- bixbyite In2O3 in Ia-3, N_O–Ga_In pair, charge +2, spin 1/2, on the In site with 6 O at a mean 2.19 Å, about C1 symmetry, nucleus: In with 6 O at 2.10 to 2.26 Å, 3.15 Å from the atom with the most spin: r2SCAN on HSE06 geometries quadrupole coupling eQVzz/h of ¹¹⁵In 184 MHz, net spin on the atom (in its Voronoi cell) 0.006 electrons